Computed values

formula, space group, system, method, remark, result
monoclinic Ge2BiSbTe5, Cm, "neutral F_{i}, supercell size: 36 atoms", hybrid DFT (HSE06), -, calculated energy of the lowest unoccupied state relative to the highest occupied state 0.141 eV; net spin magnetic moment per cell 1 μ_B; maximum local spin moment 0.144 μ_B
trigonal ordered Al0.5Ga0.5P, P3m1, "neutral V_{P} (next to 3 Al and 1 Ga), supercell size: 32 atoms", DFT-PBE, "doubtful: the moment doesn't fit the electron count, so bands are partly filled on this k-mesh", net spin magnetic moment per cell 0.668 μ_B; maximum local spin moment 0.054 μ_B
rhombohedral Al2CTe, R3m, "(11-20) surface, film 3.6 angstroms in thickness", hybrid DFT (HSE06), -, ionization potential 5.50 eV
Co3Ge2SeS, R3m, -, DFT-PBEsol, -, ΔHf -0.25 eV per atom
rock-salt NaBr, Fm-3m, "(110) surface, 16.7 Å film", DFT-PBE, -, ionization potential 5.95 eV
monoclinic LiCo3O6, C2/m, "neutral V_{Co} (site 1 of 2), supercell size: 30 atoms", WC, -, net spin magnetic moment per cell 9 μ_B; maximum local spin moment 0.842 μ_B
perovskite SrTaNO2, I4/mcm, -, DFT-PBEsol, -, cell volume per atom 12.8 Å3/atom
trigonal TiW3Al2C2, P3m1, "(11-20) surface, film 7.5 angstroms in thickness", DFT (r2SCAN), -, "near-Fermi-level density of states (DOS, window half-width ≈ 0.2 eV) 0.562 states/eV per atom"